RbOsIrP2 (I-4m2)
functional: r2SCAN
average volume per atom: 22 Å³/atom

Rh₂AuGe₄ (R-3m, no. 166)
functional: r2SCAN
average volume per atom: 17 Å³/atom

Rb₂TiIBr₅ (I4mm, no. 107)
functional: r2SCAN+rVV10
average volume per atom: 33 Å³/atom

CeCo2CmO6 (P21)
functional: r2SCAN+U
average volume per atom: 12 Å³/atom

NaRa₄B₃N₆ (Im-3m, no. 229)
functional: r2SCAN
average volume per atom: 19 Å³/atom

AgHfSi₂O₇ (C2, no. 5)
functional: r2SCAN
average volume per atom: 12 Å³/atom

Sc2AuGa (Fm-3m)
functional: r2SCAN
average volume per atom: 19 Å³/atom

Y7PBr12 (R-3)
functional: r2SCAN+rVV10
average volume per atom: 29 Å³/atom

Ca₅Zn (P4/mmm, no. 123)
functional: r2SCAN
average volume per atom: 37 Å³/atom

Zr₃Cu (Cmcm, no. 63)
functional: r2SCAN
average volume per atom: 20 Å³/atom

Tl₃PmDy₂S₆ (C2/m, no. 12)
functional: r2SCAN+rVV10
average volume per atom: 26 Å³/atom

V₃Ru₄Ge (R-3m, no. 166)
functional: r2SCAN
average volume per atom: 13 Å³/atom

PbMn₃(CO₃)₄ (R32, no. 155)
functional: r2SCAN+U
average volume per atom: 11 Å³/atom

SrPbS₂ (P4/mmm, no. 123)
functional: r2SCAN+rVV10
average volume per atom: 27 Å³/atom

RbMnPu₂Se₄ (Cmcm, no. 63)
functional: r2SCAN+rVV10
average volume per atom: 28 Å³/atom

LaSiP (Cmcm, no. 63)
functional: r2SCAN
average volume per atom: 23 Å³/atom

BaPdSi₄ (C2/m, no. 12)
functional: r2SCAN
average volume per atom: 20 Å³/atom

Cs₂PaI₂Br₄ (C2/m, no. 12)
functional: r2SCAN+rVV10
average volume per atom: 40 Å³/atom

Pd₁₄Te (P-1, no. 2)
functional: r2SCAN
average volume per atom: 15 Å³/atom

LiGdPdSn (F-43m, no. 216)
functional: r2SCAN
average volume per atom: 19 Å³/atom

C₁₂H₁₃BrO₃ (P2₁, no. 4)
functional: r2SCAN+rVV10
average volume per atom: 9 Å³/atom

CaAu5Ge2 (Immm)
functional: r2SCAN
average volume per atom: 20 Å³/atom

Ca2Au6Ge3 (P-62m)
functional: r2SCAN
average volume per atom: 21 Å³/atom

Sc₃Pt₇Si₄ (C2/m, no. 12)
functional: r2SCAN
average volume per atom: 16 Å³/atom

CsHgInF6 (Imma)
functional: r2SCAN
average volume per atom: 19 Å³/atom

TlIn₂NpO₈ (Cmmm, no. 65)
functional: r2SCAN
average volume per atom: 14 Å³/atom

Ag₆TaNbS₈ (P-4m2, no. 115)
functional: r2SCAN+rVV10
average volume per atom: 27 Å³/atom

CaIrAlSi2 (I-4m2)
functional: r2SCAN
average volume per atom: 17 Å³/atom

PdPt3Cu2 (Fddd)
functional: r2SCAN
average volume per atom: 14 Å³/atom

Li₂InVF₆ (P1, no. 1)
functional: r2SCAN+U
average volume per atom: 14 Å³/atom

Zr₃TiIn (Cmcm, no. 63)
functional: r2SCAN
average volume per atom: 22 Å³/atom

ZrZn₂Si (P4/mmm, no. 123)
functional: r2SCAN
average volume per atom: 16 Å³/atom